Calculated properties

Formula  Symmetry  System  Theory  Result  lab value
monoclinic Al₂GaAsSe₃  Cm  -  an independent-particle absorption spectrum (r²SCAN+rVV10, shifted to HSE06's gap)  Δn at 589 nm 0.098; real part of the complex refractive index at 589 nm 2.78; calculated optical absorption edge minus bandgap 0.53 eV  -
KSbBr4  C2/c  -  an independent-particle absorption spectrum (r²SCAN+rVV10, shifted to HSE06's gap)  Δn at 589 nm 0.117; real part of the complex refractive index at 589 nm 2.21; calculated optical absorption edge minus bandgap 0.00 eV  -
Rb2Hg3Sn2F12  R-3  -  an independent-particle absorption spectrum (r²SCAN+rVV10, shifted to HSE06's gap)  Δn at 589 nm 0.620; real part of the complex refractive index at 589 nm 1.91; calculated optical absorption edge minus bandgap 0.00 eV  -
cubic NbLi₃S₄  P4̄3m  -  an independent-particle absorption spectrum (r²SCAN, shifted to HSE06's gap)  Δn at 589 nm 0.000; real part of the complex refractive index at 589 nm 2.03; calculated optical absorption edge minus bandgap 0.34 eV  -
alpha-TeO2  P41212  -  an independent-particle absorption spectrum (r²SCAN, shifted to HSE06's gap)  Δn at 589 nm 0.126; real part of the complex refractive index at 589 nm 2.29; calculated optical absorption edge minus bandgap 0.06 eV  size of the birefringence 0.16 (paratellurite, single crystal, at 589 nm), refractive index 2.26 (at 633 nm)
CaSnTe2  P4/mmm  gap: own, wavelength: 589, thickness: 500  r²SCAN+rVV10  Δn at 589 nm 0.308  -
Ca2CuPBr2  P63/mmc  -  an independent-particle absorption spectrum (r²SCAN+rVV10, shifted to HSE06's gap)  Δn at 589 nm 0.447; real part of the complex refractive index at 589 nm 2.58; calculated optical absorption edge minus bandgap 0.72 eV  -
cubic MoGa₄Cd₃O₁₂  Ia3̄  -  an independent-particle absorption spectrum (r²SCAN, shifted to HSE06's gap)  Δn at 589 nm 0.000; real part of the complex refractive index at 589 nm 2.32; calculated optical absorption edge minus bandgap 0.08 eV  -
tetragonal Ta₃Ca₄NaS₁₂  I4̄2d  -  an independent-particle absorption spectrum (r²SCAN, shifted to HSE06's gap)  Δn at 589 nm 0.074; real part of the complex refractive index at 589 nm 2.37; calculated optical absorption edge minus bandgap 0.06 eV  -
trigonal Cd₂K₂Si₂O₇  P3̄1m  -  an independent-particle absorption spectrum (r²SCAN, shifted to HSE06's gap)  Δn at 589 nm 0.005; real part of the complex refractive index at 589 nm 1.75; calculated optical absorption edge minus bandgap 1.14 eV  -
monoclinic MoO₂Br₂  Cc  -  an independent-particle absorption spectrum (r²SCAN+rVV10, shifted to HSE06's gap)  Δn at 589 nm 1.344; real part of the complex refractive index at 589 nm 3.05; calculated optical absorption edge minus bandgap 0.17 eV  -
monoclinic SbB₃O₆  C2  -  an independent-particle absorption spectrum (r²SCAN, shifted to HSE06's gap)  Δn at 589 nm 0.166; real part of the complex refractive index at 589 nm 1.81; calculated optical absorption edge minus bandgap 0.53 eV  -
tetragonal AuCsCl₃ perovskite  -  gap: own, wavelength: 589, thickness: 30  r2SCAN  Δn at 589 nm 0.670  -
monoclinic Nb₂Hg₃O₂F₈  Cm  -  an independent-particle absorption spectrum (r²SCAN+rVV10, shifted to HSE06's gap)  Δn at 589 nm 3.447; real part of the complex refractive index at 589 nm 3.41; calculated optical absorption edge minus bandgap 0.14 eV  -
chalcopyrite AlAgS₂  -  -  an independent-particle absorption spectrum (r²SCAN, shifted to HSE06's gap)  Δn at 589 nm 0.064; real part of the complex refractive index at 589 nm 2.36; calculated optical absorption edge minus bandgap 0.19 eV  refractive index 2.3 (chalcopyrite)
monoclinic GeS  C2/m  -  an independent-particle absorption spectrum (r²SCAN+rVV10, shifted to HSE06's gap)  Δn at 589 nm 0.894; real part of the complex refractive index at 589 nm 3.23; calculated optical absorption edge minus bandgap 0.65 eV  GeS (Pnma): refractive index 3.5 (single crystal, 298 K, zero-frequency limit, electronic part only)
AgGa3As2Se2  P-4m2  -  an independent-particle absorption spectrum (r²SCAN+rVV10, shifted to HSE06's gap)  Δn at 589 nm 0.182; real part of the complex refractive index at 589 nm 3.29; calculated optical absorption edge minus bandgap 0.04 eV  -
orthorhombic GaBr₂  Pnna  -  an independent-particle absorption spectrum (r²SCAN+rVV10, shifted to HSE06's gap)  Δn at 589 nm 0.044; real part of the complex refractive index at 589 nm 2.10; calculated optical absorption edge minus bandgap 0.41 eV  -
monoclinic MgCuBO₃  P2₁/m  -  an independent-particle absorption spectrum (r²SCAN+rVV10, shifted to HSE06's gap)  Δn at 589 nm 0.380; real part of the complex refractive index at 589 nm 2.10; calculated optical absorption edge minus bandgap 0.62 eV  -
monoclinic RhSbAs  P2₁/c  gap: own, wavelength: 589, thickness: 500  r2SCAN  Δn at 589 nm 0.267  -
orthorhombic Zn₆Ge₃Se₅S₇  P222₁  -  an independent-particle absorption spectrum (r²SCAN, shifted to HSE06's gap)  Δn at 589 nm 0.017; real part of the complex refractive index at 589 nm 2.70; calculated optical absorption edge minus bandgap 0.12 eV  -
cubic Ca₃AsCl₃  Pm3̄m  -  an independent-particle absorption spectrum (r²SCAN, shifted to HSE06's gap)  Δn at 589 nm 0.000; real part of the complex refractive index at 589 nm 2.16; calculated optical absorption edge minus bandgap 0.00 eV  -
CsScTe2  P63/mmc  gap: own, wavelength: 589, thickness: 500  r²SCAN+rVV10  Δn at 589 nm 0.214  -
cubic TiThBr₈  P4̄3m  -  an independent-particle absorption spectrum (r²SCAN+rVV10, shifted to HSE06's gap)  Δn at 589 nm 0.000; real part of the complex refractive index at 589 nm 1.86; calculated optical absorption edge minus bandgap 0.02 eV  -
tetragonal In₂ScCl₄F  P4/mmm  -  an independent-particle absorption spectrum (r²SCAN+rVV10, shifted to HSE06's gap)  Δn at 589 nm 0.015; real part of the complex refractive index at 589 nm 2.16; calculated optical absorption edge minus bandgap 0.07 eV  -
CsCuHfSe3  Cmcm  -  an independent-particle absorption spectrum (r²SCAN+rVV10, shifted to HSE06's gap)  Δn at 589 nm 0.848; real part of the complex refractive index at 589 nm 3.11; calculated optical absorption edge minus bandgap 0.04 eV  -
rhombohedral GaS  R3̄m  -  an independent-particle absorption spectrum (r²SCAN+rVV10, shifted to HSE06's gap)  Δn at 589 nm 0.017; real part of the complex refractive index at 589 nm 2.62; calculated optical absorption edge minus bandgap 0.37 eV  GaS (P63/mmc): refractive index 2.715 (at 633 nm)